Simulation summary

Al5 Ir2 Ta1 (space group I4/mmm, no. 139), on the lattice of TaCo2Al5 / DFT (r2SCAN) / K_0: 258 GPa
Mg2 O7 Sb2 (space group C2/m, no. 12) / SevenNet-0 (machine-learned potential) / K_0: 83 GPa
Al1 Co1 Pd6 (space group P4/mmm, no. 123) / PET-OMat-S (machine-learned potential) (remark: not the ground state) / K_0: 159 GPa
Cr1 Fe3 S4 (space group P-43m, no. 215) / MACE-MPA-0 (machine-learned potential) / K_0: 43 GPa
Al2 Mg1 S2 Se2 (space group C2, no. 5) / MACE-MPA-0+D3(BJ) (machine-learned potential) / K_0: 49 GPa
Fe3 S1 Se3 (space group R-3m, no. 166) / DFT (r2SCAN) / K_0: 51 GPa
Cu1 Pt8 (space group I4/mmm, no. 139), on the lattice of Rh8Cu / DFT (PBEsol) / K_0: 442 GPa
Mo1 Rb4 S4 (space group P-43m, no. 215) / SevenNet-l3i5 (machine-learned potential) / K_0: 8 GPa
Ba1 Hf2 O6 Pb1 (space group Fm-3m, no. 225) / SevenNet-l3i5 (machine-learned potential) / K_0: 160 GPa
Mn2Rh3As (space group P-3m1) / PET-OMat-S (machine-learned potential) / K_0: 162 GPa
Al2 Ni1 Ru4 Ti1 (space group R-3m, no. 166) / SevenNet-l3i5 (machine-learned potential) / K_0: 233 GPa
I4 Li2 Mg1 (space group P-1, no. 2) / PET-MAD-S 1.6 (machine-learned potential) / K_0: 20 GPa
Au2 Ge1 Mg1 S4 (space group Pmn21, no. 31) / PET-OMat-S (machine-learned potential) / K_0: 14 GPa
Al1 Mo5 Ta1 Ti1 (space group I4mm, no. 107) / PET-OMat-S (machine-learned potential) / K_0: 193 GPa
ScInGaAlO6 (space group R3) / SevenNet-0+D3(BJ) (machine-learned potential) / K_0: 152 GPa
Cu1 Ni2 Ti5 (space group Imm2, no. 44) / EAM (force field) / K_0: 104 GPa
HfZr5O6 (space group P-62m) / SevenNet-0 (machine-learned potential) / K_0: 196 GPa
Sc4BSb2 (space group I4/mmm) / N12 / K_0: 79 GPa
Ag7 Pt2 (space group I4/mmm, no. 139) / PET-OMat-S (machine-learned potential) / K_0: 113 GPa
Mn1 Re1 Ta4 V1 W1 (space group Pmm2, no. 25) / PET-OMat-S (machine-learned potential) / K_0: 229 GPa
BaEr2MnO5 (space group Immm) / PET-OMat-S (machine-learned potential) / K_0: 115 GPa
Al2 Tl1 Zr1 (space group P4/mmm, no. 123) / DFT (r2SCAN) / K_0: 92 GPa
As1 C1 Co2 Cr4 (space group P-3m1, no. 164) / PET-OMat-S (machine-learned potential) / K_0: 195 GPa
CaCd2SSe2 (space group Imm2) / PET-OMat-S (machine-learned potential) / K_0: 42 GPa